First-principles data

[vdW-DF-cx] AgNiAsCl in R3m, -0.75% biaxial strain in the (0001) plane: atomic volume = 18 Å3/atom
[DFT-PBE] In₅AlP₆ in Cm: atomic volume = 25 Å3/atom
[AM05] PbCdP₂ in P4̄m2, 2 GPa: atomic volume = 26 Å3/atom
[HSEsol] WSe₂, ultrathin sheet: ionisation energy = 5.6 eV